crystal & space group & method & result \\
\hline
PdSn(BO3)2 & P-1 & r2SCAN shifted to the HSE06 gap & long-wavelength index of refraction 1.92; electronic part of the relative permittivity (ε$_{el}$) 3.67; index of refraction at 589 nm 1.96; Δn (long-wavelength limit) 0.235; optical anisotropy Δn (589 nm) 0.265; constringence 28 \\
RhZn$_2$ & I4$_1$/amd, No. 141 & DFT (r2SCAN) & volume 13.6 A^3/atom \\
Ce$_2$SnH$_2$ & I4/mmm, No. 139 & DFT (r2SCAN) & CIELAB lightness L* 74; a* -2; colour coordinate b* -2; CIE 1976 a,b chroma 3 \\
BaCuFeF$_7$ & C2, No. 5 & hybrid DFT (HSE06) & max. abs. magnetic moment per Fe atom (within atomic spheres) 4.07 Bohr magnetons; max. abs. magnetic moment per Cu atom (within atomic spheres) 0.81 Bohr magnetons; max. abs. magnetic moment per F atom (within atomic spheres) 0.12 Bohr magnetons \\